[r²SCAN (VASP)] Ru [Fm-3m, #225], Nb substituting for Ru at an intrinsic stacking fault (ISF) on (111), relative to its site in the bulk (remark: not checked against measurements): site energy (1.1 Å from the fault's middle, in hexagonal stacking) = 0.180 eV, site energy (3.2 Å from the fault's middle, in cubic stacking) = 0.040 eV, site energy (5.4 Å from the fault's middle, in cubic stacking) = -0.046 eV, site energy (9.8 Å from the fault's middle, in cubic stacking) = 0.005 eV
[ωB97M-V//ωB97X-D3(BJ)] the gas-phase dissociative ionization e⁻ + MoCl3Br2 → MoCl3Br⁺ + Br + 2 e⁻ (remark: not checked against measurements): thermochemical threshold energy at 0 K = 9.86 eV
[DFT-HSE06] beta-Si3N4 [P63/m], Re on Si's site: distance from the Re atom to its nearest neighbour, N (charge +2) = 1.83 Å, displacement of the Re atom from the lattice site (charge +2) = 0.13 Å, distance from the Re atom to its nearest neighbour, N (charge +1) = 1.85 Å, displacement of the Re atom from the lattice site (charge +1) = 0.23 Å, distance from the Re atom to its nearest neighbour, N (charge 0) = 1.89 Å, displacement of the Re atom from the lattice site (charge 0) = 0.33 Å
[RPBE//rev-vdW-DF2] CH3O(ads) → HCHO(ads) + H(ads) on Si-terminated RhSi(011) (MnP type, axes b < a < c): activation barrier from the adsorbed reactant = 1.45 eV
[r²SCAN+rVV10 on rescaled r²SCAN geometries] W [Pm-3n, #223], F at an interstitial site, under 1 bar each of HF and H2, if no compound forms (remark: not checked against measurements): log10 of the solubility in F atoms per host atom (100 °C) = -68.4, log10 of the solubility in F atoms per host atom (400 °C) = -40.0, log10 of the solubility in F atoms per host atom (800 °C) = -26.8
[ωB97M-V//ωB97X-D3(BJ)] ion-pair process e⁻ + W(CO)2(NO) → [W(CO)(NO)]⁻ + [CO]⁺ + e⁻ (gas phase) (remark: not checked against measurements; unsure, as CCSD(T) disagrees; spin-contaminated): thermochemical threshold energy at 0 K = 14.26 eV
[rev-vdW-DF2//r²SCAN+rVV10] clean Mo(110), bis(ethylbenzene)molybdenum adsorbed on a full inhibitor layer of butanethiol (bound by BuSH → C4H9S* + ½ H2; 5.9 per nm²), less one molecule per cell,, 1.54 nm² cell (remark: not checked against measurements; a structure isn't fully relaxed): molecular adsorption energy (negative if bound) = -0.56 eV
[harmonic transition-state theory on RPBE//rev-vdW-DF2] CH3OH* → CH3O* + H* on Ni/Si-terminated NiSi(111): log10 of the forward rate constant in s⁻¹ (200 °C) = 10.9, log10 of the forward rate constant in s⁻¹ (300 °C) = 11.2, log10 of the forward rate constant in s⁻¹ (400 °C) = 11.5, log10 of the backward rate constant in s⁻¹ (300 °C, per site at unit coverages) = -1.6, log10 of the reaction probability per collision from the gas (300 °C) = -3.6
[transition-state theory on RPBE with PBEsol's prefactor] a single Ni adatom on two layers of pseudomorphic Ni on Cu(111) (remark: not checked against measurements; the added element's arrangement is assumed): rate per path of hopping in the easiest direction (25 °C) = 9.6e+10 s⁻¹
[ωB97M-V/C-PCM//B3LYP-D4] Ge(GeH3)3-H oxidation at the Ge-H bond (Ge cluster model, oxidant: AcOOH, solvent: water), 3 further explicit waters, etchant at 1 mol/L, one-step oxidation (remark: this method missed its lab check): Gibbs energy of the reactant complex relative to the separated reactants (25 °C) = 37.5 kJ/mol, Gibbs energy of the product complex relative to the separated reactants (25 °C) = -325.4 kJ/mol
[ωB97M-V//ωB97X-D3(BJ)] the gas-phase dissociative ionization e⁻ + InMe2Et → InMeEt⁺ + CH3 + 2 e⁻ (remark: not checked against measurements): thermochemical threshold energy at 0 K = 8.46 eV
[rev-vdW-DF2] clean Co(0001), ordered monolayer of the carboxylic acid C9H18O2 (R-COOH → RCOO* + ½ H2, R = octyl), 3.81 molecules per nm², 1 per cell (remark: this kind of calculation missed its lab check; such changes were mostly too negative): change in work function on coating = -1.41 eV
[r²SCAN+rVV10] bare (110) face of RuAl, surface Ru atom (bonded to 6 Al and 4 Ru, and to N and Ta of the adsorbate; 0.3 Å above the adsorbate-free surface's top heavy atom; one of 2 alike) beside reacted Ta(NMe2)5 (split into C8H24N4Ta (on Al and Ru), C2H5N (on Al and Ru) and H (on Ru)), coverage 1.00 per nm² (remark: other products may be lower): shortest bond length Ru-Al = 2.52 Å, longest bond length Ru-Al = 2.81 Å, shortest bond length Ru-Ru = 2.91 Å, longest bond length Ru-Ru = 3.24 Å, bond length Ru-N (to the adsorbate) = 2.22 Å, bond length Ru-Ta (to the adsorbate) = 2.69 Å
[scalar-relativistic r²SCAN] Sc–Ni pair (neutral atoms, isolated), lowest electronic state found, relative to the separate atoms (remark: not checked against measurements): interaction energy (1.1 Å apart) = 34.20 eV, interaction energy (1.2 Å apart) = 18.79 eV, interaction energy (1.3 Å apart) = 9.542 eV, interaction energy (1.4 Å apart) = 4.068 eV, interaction energy (1.5 Å apart) = 0.866 eV, interaction energy (1.6 Å apart) = -0.961 eV
[ωB97X-D3(BJ)] gaseous SiHCl2I⁻, doublet, anion of: dichloroiodosilane: zero-point energy = 0.319 eV, lowest harmonic wavenumber = 75 cm-1, highest harmonic wavenumber = 2183 cm-1
[rev-vdW-DF2] the reaction 3 [Al(N(CH3)2)3]2(g) + Ru(CO)4(g) → RuAl6(s) + 9 HN(CH3)2(g) + 9 CH3NCH2(g) + 4 CO(g) (remark: this method missed its lab check, putting depositions too far uphill): electronic reaction energy = 20.59 eV, reaction free energy with each gas at 1 bar (200 °C) = 5.13 eV, reaction free energy with each gas at 1 bar (300 °C) = 2.17 eV, reaction free energy with each gas at 1 bar (400 °C) = -0.76 eV